Simulation summary

r²SCAN molecular dynamics run on clean amorphous HfO₂ after addition of HBr at 5.0 nm⁻², recoil ejection of H2O from the surface, one run with H₂O recoiling as a unit at an initial 4.162 eV along the outward normal, bound to the surface by 1 O–Hf bond, its O starting 3.60 Å below the uppermost atom, 1.19 nm² supercell at 0 K (remark: may be off, as the trajectory didn't conserve energy well; a learned potential made the glass) finished: PE gain (t = 146.87 fs) = 2.41 eV, PE gain (t = 177.6 fs) = 3.11 eV, PE gain (t = 207.6 fs) = 3.32 eV, PE gain (t = 236.1 fs) = 3.02 eV
r²SCAN molecular dynamics run on surface obtained by adding 10.2 Cl atoms per nm² to pristine Si(100) with tilted dimers in p(2×2) order, one impact of a neutral 35 eV Ar atom, polar angle 0°, aim 0.1 Å from highest Si, trajectory clearing Cl at 1.0 Å above the top by 1.85 Å and Si at the top by 0.10 Å, T_slab = 0 K, depth origin at the host's highest atom, positive downward (remark: one trajectory, not a mean) finished: PE gain (t = 43.4 fs) = 11.73 eV, PE gain (t = 75.1 fs) = 21.28 eV, PE gain (t = 102.1 fs) = 21.11 eV, PE gain (t = 129.1 fs) = 22.73 eV, PE gain (t = 171.1 fs) = 20.82 eV, PE gain (t = 631.6 fs) = 11.01 eV